Calculated properties

## rutile stannic oxide [P4_2/mnm, #136], O_i, q = 0
r2SCAN meta-GGA results
Bader charge on a single Sn atom at 2.7 Å from the defect centre: 2.58 e
q_Bader(O) averaged over 2 atoms 2.8 Å from the defect center: -1.29 e
q_Bader(O) averaged over 4 atoms 2.9 Å from the defect center: -1.28 e
Bader charge on a single Sn atom at 3.1 Å from the defect centre: 2.58 e
Bader charge on a single O atom at 3.2 Å from the defect centre: -1.28 e
Bader charge on a single Sn atom at 3.4 Å from the defect centre: 2.57 e